Computed values

Q: What does LDA give for Pb3Sn3SeS5 (Cm) (biaxially strained by +0.75% in the (100) plane)?
A: The energy relative to the unstrained cell is 0.663 meV/atom and the mean in-plane stress, positive in tension is 0.556 GPa.

Q: What does GGA-PBEsol give for SiGe9 (I-4m2) (under uniaxial strain of +1.6% in the [110] direction, other dimensions fixed)?
A: The energy relative to the unstrained cell is 2.140 meV/atom and the uniaxial stress, positive in tension is 1.886 GPa.

Task: estimate the r²SCAN result for Sn4SiGe3 (Cm) (under uniaxial strain of +1% in the [001] direction, other dimensions fixed).
Answer: energy relative to the unstrained cell 0.980 meV/atom and uniaxial stress, positive in tension 1.091 GPa

Task: estimate the WC result for chalcopyrite CuBS2 (biaxially strained by +1.5% in the (100) plane).
Answer: energy relative to the unstrained cell 3.267 meV/atom and mean in-plane stress, positive in tension 2.650 GPa

Q: What does GFN1-xTB (tight binding) give for InGa3N3As (Cm) (biaxially strained by +3% in the (010) plane)?
A: The energy relative to the unstrained cell is 13.24 meV/atom and the mean in-plane stress, positive in tension is 4.204 GPa.

Task: estimate the r²SCAN+SOC result for weberite-type La3TaO7 (Cmcm) (-3% uniaxial strain along [010]).
Answer: energy relative to the unstrained cell 6.313 meV/atom and uniaxial stress, positive in tension -4.579 GPa

Q: What does PET-OMat-S (machine-learned potential) give for LiScAlBiO6 (R3) (+1.5% strain applied along the [1-100] axis)?
A: The energy relative to the unstrained cell is 1.307 meV/atom and the uniaxial stress, positive in tension is 2.450 GPa.

Task: estimate the BLYP result for rhombohedral KNbO3 (under uniaxial strain of +4.5% in the [11-20] direction, other dimensions fixed).
Answer: energy relative to the unstrained cell 14.20 meV/atom and uniaxial stress, positive in tension 6.431 GPa

Q: What does GGA-PBEsol give for LaYTl2S4 (P2/m) (biaxially strained by +1.6% in the (001) plane)?
A: The energy relative to the unstrained cell is 3.483 meV/atom and the mean in-plane stress, positive in tension is 1.295 GPa.

Task: estimate the r²SCAN result for MgGeP2O8 (C2/m) (-2% strain applied along the [001] axis).
Answer: energy relative to the unstrained cell 1.636 meV/atom and uniaxial stress, positive in tension -2.550 GPa

Task: estimate the GGA-PBEsol result for CaTlSbBr2Cl4 (C2) (+3% uniaxial strain along [001], other dimensions held).
Answer: energy relative to the unstrained cell 1.303 meV/atom and uniaxial stress, positive in tension 0.409 GPa

Q: What does PET-OMAD-S+D3(BJ) (machine-learned potential) give for MgCu2In2S5 (Cm) (+4.5% biaxial strain in the (010) plane, other dimensions held)?
A: The energy relative to the unstrained cell is 38.91 meV/atom and the mean in-plane stress, positive in tension is 6.133 GPa.

Q: What does GGA-PBEsol give for Na2ThP2 (P-3m1) (+4.5% uniaxial strain along [0001])?
A: The energy relative to the unstrained cell is 6.287 meV/atom and the uniaxial stress, positive in tension is 1.725 GPa.

Task: estimate the GFN1-xTB (tight binding) result for Ga5AlP2As4 (R3) (+2.4% strain applied along the [1-100] axis).
Answer: energy relative to the unstrained cell 3.381 meV/atom and uniaxial stress, positive in tension 1.943 GPa

Q: What does GFN1-xTB (tight binding) give for 27R-SiC (biaxially strained by +1.6% in the (0001) plane)?
A: The energy relative to the unstrained cell is 8.619 meV/atom and the mean in-plane stress, positive in tension is 7.445 GPa.

Q: What does r²SCAN give for 3R-CuGaO2 (under uniaxial strain of +1.6% in the [0001] direction, other dimensions fixed)?
A: The energy relative to the unstrained cell is 4.341 meV/atom and the uniaxial stress, positive in tension is 7.850 GPa.

Q: What does r²SCAN give for MgInAlSe4 (I-4) (biaxially strained by +1.5% in the (110) plane)?
A: The energy relative to the unstrained cell is 2.525 meV/atom and the mean in-plane stress, positive in tension is 0.979 GPa.

Q: What does r²SCAN give for ZrRhBi (F-43m) (+2% (001) biaxial strain, out-of-plane dimension fixed)?
A: The energy relative to the unstrained cell is 15.86 meV/atom and the mean in-plane stress, positive in tension is 5.528 GPa.

Q: What does GGA-PBEsol give for rhombohedral Al4C3 (R-3m) (biaxially strained by -3% in the (10-10) plane)?
A: The energy relative to the unstrained cell is 24.78 meV/atom and the mean in-plane stress, positive in tension is -11.83 GPa.

Task: estimate the GFN1-xTB (tight binding) result for α-Ga2O3 (R-3c) (biaxially strained by -2.4% in the (10-10) plane).
Answer: energy relative to the unstrained cell 7.620 meV/atom and mean in-plane stress, positive in tension -5.005 GPa

Task: estimate the GGA-PBEsol result for K2RbBiF6 (R3) (biaxially strained by +1% in the (11-20) plane).
Answer: energy relative to the unstrained cell 0.419 meV/atom and mean in-plane stress, positive in tension 0.319 GPa

Q: What does PET-OMAD-S (machine-learned potential) give for NiCu3Ag2 (P-3m1) (-1% strain applied along the [0001] axis)?
A: The energy relative to the unstrained cell is 0.754 meV/atom and the uniaxial stress, positive in tension is -1.832 GPa.

Task: estimate the rVV10 result for α-Bi2SeO5 (Aem2) (biaxially strained by +0.8% in the (100) plane).
Answer: energy relative to the unstrained cell 0.696 meV/atom and mean in-plane stress, positive in tension 0.836 GPa

Task: estimate the Stillinger-Weber (force field) result for zinc-blende CdSe (-0.8% strain applied along the [111] axis).
Answer: energy relative to the unstrained cell 0.488 meV/atom and uniaxial stress, positive in tension -0.705 GPa

Task: estimate the GGA-PBEsol result for Ba3Zr2PbO9 (P-3m1) (biaxially strained by -2.25% in the (0001) plane).
Answer: energy relative to the unstrained cell 13.19 meV/atom and mean in-plane stress, positive in tension -6.423 GPa

Q: What does r²SCAN+D3(BJ)-ATM give for CsNaPdH2 (I4mm) (biaxially strained by +0.75% in the (001) plane)?
A: The energy relative to the unstrained cell is 0.304 meV/atom and the mean in-plane stress, positive in tension is 0.292 GPa.

Task: estimate the GGA-PBEsol result for Ba3Lu4O9 (R3) (sheared by +2.25% between the [1-100] and [0001] axes).
Answer: energy relative to the unstrained cell 1.062 meV/atom and shear stress 0.946 GPa

Q: What does GGA-PBEsol give for NaGaAs (C2/m) (-3% (001) biaxial strain, out-of-plane dimension fixed)?
A: The energy relative to the unstrained cell is 13.23 meV/atom and the mean in-plane stress, positive in tension is -3.302 GPa.

Task: estimate the SevenNet-l3i5 (machine-learned potential) result for MnP-type NiSi (-2% strain applied along the [100] axis).
Answer: energy relative to the unstrained cell 1.481 meV/atom and uniaxial stress, positive in tension -2.014 GPa

Q: What does rigid-ion Morse (force field) give for ZrSnO4 (I-4m2) (+1.6% biaxial strain in the (001) plane)?
A: The energy relative to the unstrained cell is 9.185 meV/atom and the mean in-plane stress, positive in tension is 6.544 GPa.

Task: estimate the MEAM (force field) result for L12 PtCu3 (+3% strain applied along the [110] axis).
Answer: energy relative to the unstrained cell 4.093 meV/atom and uniaxial stress, positive in tension 3.226 GPa

Task: estimate the GGA-PBEsol result for MgZnCuInS4 (I-4) (sheared by +4.5% between the [001] and [110] axes).
Answer: energy relative to the unstrained cell 4.814 meV/atom and shear stress 1.650 GPa